Calculated properties

Crystal, Symmetry, Functional, Result
rhombohedral TiVO3, #161, r2SCAN, magnetic moment per atom 0.0 Bohr magnetons per atom
cubic Nb6NiRh, #200, r2SCAN, calculated band gap 0.0 eV